* an extra N atom in amorphous Ta36Si14N50, mean over cells, without zero-point energy: PBEsol on rescaled r²SCAN geometries (remark: not checked against measurements; a saddle's energy may be too low, if the glass itself settled; a cell of the glass isn't fully settled; exchange with the host's own atoms wasn't searched, and may be easier; for H in metallic glasses such barriers are mostly above the measured ones; a learned potential made the glass) activation energy of permeation (per atom, from N2 gas) 0.96 eV
* rutile SnO2 (space group P42/mnm), Fe on Sn's site, charge -1, spin 5/2, about D2h symmetry, nucleus: Sn with 6 O at 2.04 to 2.09 Å, 3.16 Å from the atom with the most spin, mean of 2 alike: PBEsol on HSE06 geometries net spin on the atom (in its Voronoi cell) 0.006 electrons
* atomic N adsorbed on Ru(0001) precovered with 1.3 PhEt per nm², 1.59 nm² cell, PhEt: ethylbenzene: rev-vdW-DF2 net Bader charge on the adsorbate -0.89 e, work function change on adsorption 0.02 eV, highest harmonic wavenumber of the adsorbate 540 cm-1
* nickel monoaluminide (space group Pm-3m), Al_i: RPBE + transition-state theory with r²SCAN vibrations (remark: the same calculation in r2SCAN missed its lab check on diffusion in compounds; its lowest form is Al on Ni's site plus Ni interstitial; a lower path may exist) log10 of the defect's own diffusion coefficient in cm²/s at 300 °C -4.6
* SiMe3Cl adsorbed on α-cristobalite SiO2(101) with 4.9 Si-CH3 per nm², coverage 0.61 per nm², intact: r²SCAN+rVV10 shortest nonbonded distance from adsorbate Cl to surface H 2.84 Å
* amorphous In-Ga oxide (In:Ga = 1:1), O atom (neighbours Ga at 1.99 Å (which has 4 O), In at 2.06 Å (5 O), In at 2.18 Å (6 O), In at 2.22 Å (7 O); 2.48 Å from the defect) at interstitial H (charge -1; as H on metal; nearest metals Ga at 1.7 Å, In at 2.0 Å, In at 2.7 Å, Ga at 3.0 Å and In at 3.6 Å): LAK on r²SCAN geometries (remark: such values missed their lab check; a learned potential made the glass; usually not the lowest form at this charge) quadrupole coupling C_Q of ¹⁷O -2.30 MHz, field-gradient asymmetry η 0.79
* amorphous InGaZnO4, O atom (bonded to 2 In, 1 Ga and 1 Zn; to 2 In and 1 Zn without the defect; 3.42 Å from the defect) at interstitial H (charge -1; as a hydroxyl; nearest metals Ga at 2.5 Å, Zn at 2.7 Å, In at 3.0 Å, In at 3.2 Å and Zn at 3.6 Å): LAK on r²SCAN geometries (remark: such values missed their lab check; a learned potential made the glass; metals trap two of the electrons, and in HSE06 such forms are almost never as stable as charge +1; includes a lasting rearrangement of the glass) quadrupole coupling C_Q of ¹⁷O 1.80 MHz
* Lu⁺ production in the gas phase through e⁻ + LuH → Lu⁺ + H + 2e⁻: CCSD(T)//ωB97X-D3(BJ) (remark: not checked against measurements) thermochemical threshold energy at 0 K 8.36 eV
* Si-Ge bond oxidation in an aqueous medium with H2SO5 as the oxidizing agent (SiGe represented by a Si(GeH3)(OH)2-GeH3 cluster), 3 further explicit waters, etchant at 1 mol/L, its parts already together, one-step oxidation: ωB97M-V/SMD//B3LYP-D4 (remark: this method missed its lab check) Gibbs energy of the reactant complex relative to the separated reactants (25 °C) 11.5 kJ/mol, Gibbs energy of the product complex relative to the separated reactants (25 °C) -472.1 kJ/mol
* ionizing collision of an electron with a free IF3 molecule producing IF2 + F⁺ + 2e: ωB97M-V//ωB97X-D3(BJ) (remark: not checked against measurements) thermochemical threshold energy at 0 K 20.40 eV
* the aqueous cleavage of the Si-Sn bond of SiH2(OH)-SnH3 (a cluster model of SiGeSn) by HF, 3 further explicit waters, etchant at 1 mol/L, associative path: ωB97M-V/SMD//B3LYP-D4 (remark: this method missed its lab check) Gibbs energy of the product complex relative to the separated reactants (25 °C) -81.2 kJ/mol
* gas-phase dissociation BBr3(OMe2) → BBr3 + Me2O: r²SCAN-D4//ωB97X-D3(BJ) (remark: not checked against measurements) bond dissociation energy at 0 K 0.49 eV